Simulation summary

formula  symmetry  theory  D(E) averaged from about 0.4 eV below to about 0.4 eV above EF [states/eV per atom]
Nb4Se3S5  Cm  DFT (LDA)  0.544